v2-sregTM predicts that γ-MoC [P$\bar{6}$m2, hexagonal] ((10$\bar{1}$0)-plane biaxial strain: +1%) has a calculated electronic band gap of 0.00 eV. Experiment gives unstrained MoC (NaCl type, Fm-3m) a band gap of 0 eV (a metal, no gap).
HSE06+D3(BJ) gives H2Cd2O3 [P-3m1] a calculated electronic band gap of 2.26 eV.